Calculations on hcp copper with MEAM (force field) yield a frequency of the lowest Γ-point optical mode (negative values denote imaginary frequencies) of 110.1 cm^-1.

With SevenNet-0 (machine-learned potential), we obtain for orthorhombic ordered Sr<sub>0.5</sub>Ca<sub>0.5</sub>HfO<sub>3</sub> (Amm2, orthorhombic) a frequency of the lowest Γ-point optical mode (negative values denote imaginary frequencies) of 60.76 cm^-1.

With DFT-PBEsol, we obtain for wurtzite InP (P63mc) a frequency of the lowest Γ-point optical mode (negative values denote imaginary frequencies) of 49.85 cm^-1.

Calculations on alpha-trimagnesium diantimonide with PW91 yield a frequency of the lowest Γ-point optical mode (negative values denote imaginary frequencies) of 71.20 cm^-1.

With SevenNet-0 (machine-learned potential), we obtain for K3AgCr2O8 (P-3m1) a frequency of the lowest Γ-point optical mode (negative values denote imaginary frequencies) of -34.51 cm^-1.

With MACE-MPA-0 (machine-learned potential), we obtain for monoclinic Cd<sub>3</sub>In<sub>2</sub>O<sub>8</sub>Si (Cm, monoclinic) a frequency of the lowest Γ-point optical mode (negative values denote imaginary frequencies) of 32.26 cm^-1.

Calculations on a sheet of GeS (germanium(II) sulfide) (uniaxial ΔL/L<sub>0</sub> = -1.2% along the in-plane direction orthogonal to a shortest lattice vector) with PET-OMAD-S (machine-learned potential) yield a frequency of the lowest Γ-point optical mode (negative values denote imaginary frequencies) of 85.82 cm^-1.

Calculations on Cd3SSeTe (P3m1) with DFT-PBEsol yield a frequency of the lowest Γ-point optical mode (negative values denote imaginary frequencies) of 24.30 cm^-1.